FePd4Au3 (space group P4/mmm) by DFT-r2SCAN -> Re ε_r at 633 nm wavelength -10, imaginary part of the dielectric constant at a wavelength of 633 nm 18